Crystal	Symmetry	Method	Result
BaZnAs	C2/m	r²SCAN+rVV10	barium 5p occupation number per atom 6.0; centre of gravity of the occupied Ba 5p states with respect to the Fermi energy -13.93 eV; zinc 3d occupation number per atom 10; centre of gravity of the occupied Zn 3d states with respect to the Fermi energy -7.68 eV; arsenic 4s occupation number per atom 1.8; centre of gravity of the occupied As 4s states with respect to the Fermi energy -10.60 eV
Pd2PtBi4	R-3m	DFT (r2SCAN)	bismuth 6p occupation number per atom 3.1; centre of gravity of the occupied Bi 6p states with respect to the Fermi energy -3.33 eV
Ta8VC4S8	R-3m	DFT (r2SCAN)	tantalum 5d occupation number per atom 3.8; vanadium 3d occupation number per atom 3.8; centre of gravity of the occupied V 3d states with respect to the Fermi energy -1.87 eV; carbon 2p occupation number per atom 3.4; centre of gravity of the occupied C 2p states with respect to the Fermi energy -5.11 eV; sulfur 3p occupation number per atom 4.5
SrCa2SnO	P4/mmm	DFT (r2SCAN)	tin 5s occupation number per atom 1.7; centre of gravity of the occupied Sn 5s states with respect to the Fermi energy -7.15 eV; tin 5p occupation number per atom 4.5; centre of gravity of the occupied Sn 5p states with respect to the Fermi energy -1.70 eV; oxygen 2p occupation number per atom 5.4; centre of gravity of the occupied O 2p states with respect to the Fermi energy -4.88 eV
Zn6InGa12	R-3m	DFT (r2SCAN)	zinc 3d occupation number per atom 9.9; centre of gravity of the occupied Zn 3d states with respect to the Fermi energy -7.84 eV; indium 5s occupation number per atom 1.1; centre of gravity of the occupied In 5s states with respect to the Fermi energy -5.12 eV; indium 5p occupation number per atom 1.6; centre of gravity of the occupied In 5p states with respect to the Fermi energy -3.96 eV
C9H19O4PSi	P2_1	r²SCAN+rVV10	hydrogen 1s occupation number per atom 0.7; normalized first moment of the occupied H 1s projected density of states about the VBM -5.03 eV; silicon 3p occupation number per atom 1.9; normalized first moment of the occupied Si 3p projected density of states about the VBM -4.00 eV; carbon 2p occupation number per atom 3.2; normalized first moment of the occupied C 2p projected density of states about the VBM -3.78 eV
CuMnIrO6	P-1	r²SCAN+U	oxygen 2p occupation number per atom 4.8; normalized first moment of the occupied O 2p projected density of states about the VBM -3.66 eV
Sn3Ge2Te6	R-3m	r²SCAN+rVV10	tin 5s occupation number per atom 1.7; centre of gravity of the occupied Sn 5s states with respect to the Fermi energy -6.47 eV; tin 5p occupation number per atom 2.1; germanium 4s occupation number per atom 1.8; centre of gravity of the occupied Ge 4s states with respect to the Fermi energy -7.42 eV; germanium 4p occupation number per atom 2.3
La2Cu4GaSi3	P-4m2	DFT (r2SCAN)	lanthanum 5d occupation number per atom 2.4; centre of gravity of the occupied La 5d states with respect to the Fermi energy -2.66 eV; lanthanum 4f occupation number per atom 0.2; centre of gravity of the occupied La 4f states with respect to the Fermi energy -1.97 eV; copper 3d occupation number per atom 9.7; centre of gravity of the occupied Cu 3d states with respect to the Fermi energy -3.56 eV
NbV2Se2S4	P3m1	r²SCAN+rVV10	niobium 4d occupation number per atom 4.1; vanadium 3d occupation number per atom 3.7; centre of gravity of the occupied V 3d states with respect to the Fermi energy -2.75 eV; selenium 4p occupation number per atom 4.2; centre of gravity of the occupied Se 4p states with respect to the Fermi energy -2.88 eV; sulfur 3p occupation number per atom 4.4
YAuIn	P-62m	DFT (r2SCAN)	yttrium 4d occupation number per atom 2.1; centre of gravity of the occupied Y 4d states with respect to the Fermi energy -2.52 eV; gold 5d occupation number per atom 9.5; centre of gravity of the occupied Au 5d states with respect to the Fermi energy -5.26 eV; indium 5s occupation number per atom 1.2; centre of gravity of the occupied In 5s states with respect to the Fermi energy -6.04 eV
NbNiRhCu	I-4m2	DFT (r2SCAN)	copper 3d occupation number per atom 9.7; centre of gravity of the occupied Cu 3d states with respect to the Fermi energy -3.22 eV
KMnCrCl5	C2/c	r²SCAN+U+rVV10	potassium 3p occupation number per atom 6.0; normalized first moment of the occupied K 3p projected density of states about the VBM -13.10 eV; manganese 3d occupation number per atom 5.2; normalized first moment of the occupied Mn 3d projected density of states about the VBM -3.73 eV; chromium 3d occupation number per atom 4.6; normalized first moment of the occupied Cr 3d projected density of states about the VBM -1.77 eV
BaYZn3GaO7	P6_3mc	DFT (r2SCAN)	gallium 4s occupation number per atom 0.5; normalized first moment of the occupied Ga 4s projected density of states about the VBM -5.74 eV; gallium 4p occupation number per atom 0.8; normalized first moment of the occupied Ga 4p projected density of states about the VBM -3.76 eV; oxygen 2p occupation number per atom 5.2; normalized first moment of the occupied O 2p projected density of states about the VBM -2.34 eV
Co5CrO12	P-1	r²SCAN+U+rVV10	cobalt 3d occupation number per atom 6.9; normalized first moment of the occupied Co 3d projected density of states about the VBM -3.73 eV; chromium 3d occupation number per atom 3.9; normalized first moment of the occupied Cr 3d projected density of states about the VBM -3.07 eV; oxygen 2p occupation number per atom 4.8; normalized first moment of the occupied O 2p projected density of states about the VBM -3.16 eV
Ca2Ir3PdSn4	P-4m2	DFT (r2SCAN)	iridium 5d occupation number per atom 8.3; centre of gravity of the occupied Ir 5d states with respect to the Fermi energy -2.58 eV; palladium 4d occupation number per atom 9.4; centre of gravity of the occupied Pd 4d states with respect to the Fermi energy -3.48 eV; tin 5s occupation number per atom 1.4; centre of gravity of the occupied Sn 5s states with respect to the Fermi energy -8.04 eV
Cs2MnAuBr6	I4/mmm	r²SCAN+U+rVV10	cesium 5p occupation number per atom 6.0; normalized first moment of the occupied Cs 5p projected density of states about the VBM -7.33 eV; manganese 3d occupation number per atom 5.2; normalized first moment of the occupied Mn 3d projected density of states about the VBM -3.87 eV; gold 5d occupation number per atom 9.5; normalized first moment of the occupied Au 5d projected density of states about the VBM -3.20 eV
TlBi2O4Br	P4/mmm	DFT (r2SCAN)	bismuth 6p occupation number per atom 1.5; normalized first moment of the occupied Bi 6p projected density of states about the VBM -3.38 eV; bromine 4p occupation number per atom 5.6; normalized first moment of the occupied Br 4p projected density of states about the VBM -1.68 eV; oxygen 2p occupation number per atom 4.9; normalized first moment of the occupied O 2p projected density of states about the VBM -2.55 eV
Hf3Ti3CoTe2	P-62m	DFT (r2SCAN)	tellurium 5s occupation number per atom 1.6; centre of gravity of the occupied Te 5s states with respect to the Fermi energy -13.36 eV; tellurium 5p occupation number per atom 4.3; centre of gravity of the occupied Te 5p states with respect to the Fermi energy -5.27 eV
LiFe(AsO4)(OH)	P-1	r²SCAN+U	iron 3d occupation number per atom 5.6; normalized first moment of the occupied Fe 3d projected density of states about the VBM -5.51 eV; hydrogen 1s occupation number per atom 0.3; normalized first moment of the occupied H 1s projected density of states about the VBM -5.47 eV; arsenic 4s occupation number per atom 0.5; normalized first moment of the occupied As 4s projected density of states about the VBM -8.59 eV
YSc2MgC	P4/mmm	DFT (r2SCAN)	yttrium 4d occupation number per atom 2.3; centre of gravity of the occupied Y 4d states with respect to the Fermi energy -1.44 eV; scandium 3d occupation number per atom 1.8; centre of gravity of the occupied Sc 3d states with respect to the Fermi energy -1.41 eV; carbon 2p occupation number per atom 3.6; centre of gravity of the occupied C 2p states with respect to the Fermi energy -2.22 eV
Hf3V8In	R3m	DFT (r2SCAN)	hafnium 5d occupation number per atom 3.1; centre of gravity of the occupied Hf 5d states with respect to the Fermi energy -1.45 eV; vanadium 3d occupation number per atom 4.0; centre of gravity of the occupied V 3d states with respect to the Fermi energy -1.26 eV; indium 5s occupation number per atom 1.2; centre of gravity of the occupied In 5s states with respect to the Fermi energy -6.44 eV
Ce4WO10	I4/m	r²SCAN+U	cerium 5d occupation number per atom 1.3; normalized first moment of the occupied Ce 5d projected density of states about the VBM -3.86 eV; cerium 4f occupation number per atom 0.8; normalized first moment of the occupied Ce 4f projected density of states about the VBM -2.17 eV; tungsten 5d occupation number per atom 3.5; normalized first moment of the occupied W 5d projected density of states about the VBM -3.03 eV
ScPSe	P4/nmm	DFT (r2SCAN)	scandium 3d occupation number per atom 1.8; phosphorus 3p occupation number per atom 3.5; selenium 4p occupation number per atom 4.7; centre of gravity of the occupied Se 4p states with respect to the Fermi energy -2.69 eV